Computed values

1. Al₂Ir₂FeMnHf₂ (P-4m2): GAM density of states N(E) averaged over approximately E_F ± 0.4 eV 0.835 states/eV per atom, electron spin polarization in an energy window around E_F -26.13 %, largest single-site spin moment (m_max) 3.610 μB
2. Ti₄CoAl₃ intermetallic (Cm): DFT-r2SCAN density of states N(E) averaged over approximately E_F ± 0.2 eV 0.876 states/eV per atom
3. Al4Ti3C6 (R-3m): DFT-HSE06 density of states N(E) averaged over approximately E_F ± 0.4 eV 0.108 states/eV per atom, VRH shear modulus G 143.1 GPa, Young's modulus (Voigt–Reuss–Hill average) 351.3 GPa, C11 427.7 GPa, C12 153.4 GPa, C13 89.81 GPa
4. Ca₃Al₃Si₂NbO₁₄ (P321), cobalt-for-aluminum substitution, 1 in every 6 substituted: DFT-HSE06 cell parameter a 8.025 Å, c-axis lattice parameter 4.930 Å, mean dopant–neighbour distance over the 4 closest atoms 1.878 Å, volume change per atom 0.658 %